Simulation summary

V_O near the a-Al2O3/a-InGaZnO4 interface, 1.2 Å into the amorphous Al2O3 from interface 1, total charge +1, reaction: H in the O vacancy → the vacancy + H on a nearby anion / HISS (remark: one path at one site in one model; the products have a lower arrangement; not checked against measurements) / reverse barrier 1.09 eV
clean tetragonal SrTiO3(001) with SrO as the outermost layer, etch step SF4(g) → F (on 2 Sr) + F (on 3 Sr and 1 Ti) + SF2 (on 2 O and 2 Sr) (SF4 breaking its S-F bond), 1.21 nm² surface cell / ωB97M-V//r2SCAN+rVV10 (remark: not checked against measurements; the path starts from an adduct; the saddle covers only a later part of the step; the saddle covers only part of the step) / reverse barrier 2.11 eV
fluorinated monoclinic HfO2(-111), with 18.3 F per nm², etch step *HfF5 + *O + HF(g) + HF(g) → *HfF5-F + *O-H + HF(g) (HF splitting its H-F bond over HfF5 and O, with a second HF as the proton's relay), 1.31 nm² cell / HSE06-D3(BJ)//r2SCAN+rVV10 (remark: not checked against measurements; other bonds change too; the barrier may be largely the molecule's release from another site; the product isn't quite the equation's; the surface is metastable, as it has a lower form) / reverse barrier (from an intermediate) 0.49 eV
near-interface Si dangling-bond defect backed by one N and two C at nitrided SiO$_2$ on 4H-SiC(11$\bar{2}$0), 0.6 Å into the 4H-SiC from interface 2, total charge -1, reaction: Si-H → H in one of that atom's back bonds / hybrid DFT (HSE06) (remark: one path at one site in one model; the bonds that change differ from those named; this method missed its lab check) / reverse barrier 0.33 eV
an O vacancy near the interface of HfO2/SiO2 on Si0.75Ge0.25(001) strained to Si, 0.7 Å into the amorphous SiO2 from interface 1, the upper (001) face of Si0.75Ge0.25 against SiO2, total charge 0, reaction: Si-Si + H2 → Si-H + H-Si / r2SCAN+rVV10 (remark: one path at one site in one model; not checked against measurements) / reverse barrier 2.33 eV
(100)-(2×1) Si0.5Ge0.5 with one H on each dimer atom, etch step (*Ge)2(*GeH)SiF + HF(g) + H2O(g) → (*Ge)2SiF2 + *GeH2 + H2O(g) (HF breaking the Si-Ge dimer bond, with H2O as the proton's relay), 1.22 nm² cell, Si site starting with one 1.61 Å bond to F and 2.38, 2.39 and 2.45 Å bonds to Ge / rev-vdW-DF2//r2SCAN+rVV10 (remark: r2SCAN+rVV10 missed its lab check on barriers; a higher saddle may lie on the way; a lower path may exist; one random arrangement of the alloy; the saddle covers only a later part of the step; the saddle covers only part of the step) / reverse barrier (from the adsorbed products) 1.53 eV
hydrogen-terminated silicon (111) with one Si-H bond per top-layer atom, etch step (*Si)Si(OH)3 + H2O(g) + H2O(g) → *SiH + H2O(g) + Si(OH)4(g) (H2O breaking the last Si-Si back bond, with a second H2O as the proton's relay; once the site has reacted with 2 H2O), 1.15 nm² surface cell / RPBE//r2SCAN+rVV10 (remark: r2SCAN+rVV10 missed its lab check on barriers; may include the relief of strain in an etched pit) / reverse barrier (from an intermediate) 2.66 eV
silicon dangling bond back-bonded to three silicon atoms near the interface of Si2N2O with Si(001), 1.0 Å into the Si from interface 2, total charge +1, reaction: Si-H → bare Si + H in a nearby bond / DFT (r2SCAN) (remark: one path at one site in one model; the products have a lower arrangement; the same calculation in HSE06 missed its lab check) / reverse barrier 0.39 eV
near-interfacial oxygen vacancy in the GeO2/Ge(001) system, 0.6 Å into the amorphous GeO2 from interface 1, total charge 0, reaction: Ge-Ge + H2O → Ge-OH + H-Ge / DFT (r2SCAN) (remark: one path at one site in one model; an end point may not be fully relaxed; may include a change elsewhere in the stack; not checked against measurements) / reverse barrier 1.01 eV
regular O atom near the a-SiO2/a-InGaZnO4 interface (model 2), 2.1 Å into the amorphous InGaZnO4 from interface 2, total charge +1, reaction: O-H → H on another O, sought towards the channel's middle / HISS (remark: one path at one site in one model; an end point may not be fully relaxed; not checked against measurements) / reverse barrier 1.97 eV
otherwise H-covered Ge(001)-2×1, reaction GeH3* + H* → GeH2* + H2(g) (elimination from an adsorbed fragment; the group's H leaves with the other site's H) at the two atoms of one dimer (Ge-GeH3 and Ge-H), 2.56 nm² cell / HSE06-D3(BJ)//r2SCAN+rVV10 with a ωB97M-V cluster correction (remark: not checked against measurements; a lower path may exist; may be too high, as the path was followed without spin; the path's product lies well above the lowest) / reverse barrier (from the adsorbed products) 0.51 eV
4H-SiC(0001), with one OH on each top Si atom, reaction O-H* + Hf(NMe2)4 → O-Hf(NMe2)3* + HNMe2 (first ligand exchange), 0.98 nm² cell / ωB97M-V//r2SCAN+rVV10 (remark: r2SCAN+rVV10 missed its lab check on barriers; a barrierless path may exist; a lower path may exist; on the hexagonally stacked one of this polytype's two terraces; other bonds change too) / reverse barrier (from the adsorbed products) 1.44 eV